| compound | space group | system | experiment | functional | remark | result |
|---|---|---|---|---|---|---|
| Cu2Pd4TiY | Pmm2, no. 25 | - | - | r2SCAN | - | volume 15.5 Å^3/atom |
| Pd3AuSn | - | (001) film, about 9 Å thick (on the ordered crystal's own axes) | - | HISS | - | calculated band gap Eg 0.00 eV |
| Ga3In5Se5Te3 | P1, no. 1 | neutral selenium vacancy (site 2 of 5), 32-atom cell, from the pure elements | - | LDA | doubtful: it includes the strain energy of another functional's geometry | defect formation energy 2.55 eV |
| N5Nb2Zr3 | C2/m, no. 12 | - | - | r2SCAN+SOC | - | density of states within about 0.2 eV of the Fermi energy 0.305 states/eV per atom |
| I6RbTl2Y | R3, no. 146 | - | - | PBEsol | - | Debye temperature from elastic constants 66.80 K |
| Cu9Li2Ni | P-3m1, no. 164 | - | - | WC | - | enthalpy of formation -0.01 eV atom⁻¹ |
| VPt3 | Pm-3m | - | VPt3 (phase not stated): ordered moment = 1 μB (for V, 1.7 K, atomically ordered) | HSE06 | - | density of states within about 0.4 eV of the Fermi energy 0.462 states/eV per atom; spin polarisation of the electronic states near the Fermi level 33.79 %; maximum atom-resolved spin moment 1.906 μ_B |
| LaP2Rh2 | P3_221, no. 154 | neutral hydrogen in an interstitial position, 30-atom cell, from the pure elements | - | OFR2 | doubtful: it includes the strain energy of another functional's geometry | defect formation energy 0.43 eV |
| As5AuSr8 | I-4, no. 82 | neutral antisite gold on the arsenic sublattice (site 1 of 2), 28-atom cell, from the pure elements | - | PBEsol | doubtful | defect formation energy 1.90 eV |
| AsBa2Pt8 | Cm, no. 8 | neutral platinum vacancy (next to 1 As and 7 Pt), 33-atom cell, from the pure elements | - | PBEsol | - | defect formation energy 1.85 eV |
| AuTa3V8 | P3m1, no. 156 | - | - | OFR2 | - | density of states within about 0.4 eV of the Fermi energy 1.010 states/eV per atom |
| Ag2O4P(0 0 1) surface | Fddd, no. 70 | 14.8 Å film | - | PBEsol | - | density of states within about 0.2 eV of the Fermi energy 0.483 states/eV per atom |